With GGA-PBE, we obtain for C14 HfAl₂ [P6₃/mmc, no. 194] an enthalpy of formation of -0.4 eV/atom.